DFT results

| crystal | case | functional | remark | apparent activation energy relative to the gas-phase reactant [eV] | ETS(covered) − ETS(clean), both relative to the gas phase [eV] |
|---|---|---|---|---|---|
| dissociation of adsorbed RhCl(CO)2 into adsorbed Rh(CO)2 and adsorbed Cl on the Si-terminated (011) surface of MnP-type RhSi (b < a < c setting) precovered with 12.6 H per nm² | lateral cell area: 1.58 nm² | r2SCAN+rVV10//rev-vdW-DF2 | the same calculation in rev-vdW-DF2 missed its lab check on clean surfaces' barriers; the layer rearranges into a higher form than its reference, and a lower one may exist | -2.05 | 1.56 |